First-principles data

Q: What does vdW-DF2 give for atomic chlorine adsorbed on the clean (100) facet of Cu (coverage 0.99 per nm²)?
A: The shortest bond from adsorbate Cl to surface Cu is 2.62 Å.